## LiSn₃ (F4̄3m, No. 216)
r2SCAN meta-GGA results
E_f: -0.1 eV per atom

## CI₂Y₂ (R3̄m, No. 166)
r2SCAN+rVV10 results
E_f: -1.2 eV per atom

## CuP2 (P21/c)
r2SCAN meta-GGA results
E_f: -0.2 eV per atom
experiment: formation enthalpy = -121 kJ/mol (298 K)

## B₃Ba₄NaP₆ (Im3̄m, No. 229)
r2SCAN meta-GGA results
E_f: -0.8 eV per atom

## Cu₃MgS₈ (P2₁, No. 4)
r2SCAN meta-GGA results
E_f: -0.4 eV per atom

## Hf₃K₂Se₆ (C2/m, No. 12)
r2SCAN+rVV10 results
E_f: -1.6 eV per atom

## Ag₂Ba₃ (I4/mmm, No. 139)
r2SCAN meta-GGA results
E_f: -0.2 eV per atom

## B₂CIr₂La (I4/mmm, No. 139)
r2SCAN meta-GGA results
E_f: -0.6 eV per atom

## Au₂CsF₇ (Aea2, No. 41)
r2SCAN meta-GGA results
E_f: -1.6 eV per atom

## BiCl₆Cs₂Na (Fm3̄m, No. 225)
r2SCAN+rVV10 results
E_f: -1.9 eV per atom

## Be (P3̄m1, No. 164)
r2SCAN meta-GGA results
E_f: 0.0 eV per atom

## vacancy-ordered double perovskite Cs₂I₆Sn
r2SCAN meta-GGA results
E_f: -1.1 eV per atom

## Ti2NbS6 (P-3m1)
r2SCAN meta-GGA results
E_f: -1.4 eV per atom

## hexagonal YPdAl (P-62m)
r2SCAN meta-GGA results
E_f: -0.9 eV per atom

## O₃SeTl₂ (P321, No. 150)
r2SCAN+rVV10 results
E_f: -0.9 eV per atom

## PdY (Cmcm, No. 63)
r2SCAN meta-GGA results
E_f: -0.9 eV per atom
experiment: PdY (phase not stated): formation enthalpy = -190 kJ/mol (298 K, high temperature calorimetry)

## InMg₂Zn (Fm3̄m, No. 225)
r2SCAN meta-GGA results
E_f: -0.1 eV per atom

## MgPPd (F4̄3m, No. 216)
r2SCAN meta-GGA results
E_f: -0.6 eV per atom

## H₂Na₂O (R3m, No. 160)
r2SCAN meta-GGA results
E_f: -0.9 eV per atom

## Ir₃NZr₅ (P4/mmm, No. 123)
r2SCAN meta-GGA results
E_f: -1.0 eV per atom

## KTe3 (C2/m)
r2SCAN+rVV10 results
E_f: -0.4 eV per atom

## LiP₅Si₂ (C2/m, No. 12)
r2SCAN+rVV10 results
E_f: -0.3 eV per atom

## CuSSeY (P3m1, No. 156)
r2SCAN meta-GGA results
E_f: -1.5 eV per atom

## BrF₂GeK (P2₁/m, No. 11)
r2SCAN+rVV10 results
E_f: -2.1 eV per atom

## AlBRe (Cmcm, No. 63)
r2SCAN+rVV10 results
E_f: -0.2 eV per atom

## BaF₂O₂Zr (Cmc2₁, No. 36)
r2SCAN meta-GGA results
E_f: -3.9 eV per atom

## PdSiSe (Pca21)
r2SCAN+rVV10 results
E_f: -0.5 eV per atom

## ordered Cs₀.₅Na₀.₅Se (R3̄m, No. 166)
r2SCAN meta-GGA results
E_f: -0.7 eV per atom

## CdO₂Tl₂ (I4/mmm, No. 139)
HSE06 hybrid DFT results
E_f: -0.4 eV per atom

## HSScSe (Cmc2₁, No. 36)
HSE06+D3 results
E_f: -1.3 eV per atom

## LiYF4 (I41/a)
r2SCAN meta-GGA results
E_f: -4.1 eV per atom

## Bi₇Na₈PdSb₂ (Pm, No. 6)
r2SCAN+rVV10 results
E_f: -0.4 eV per atom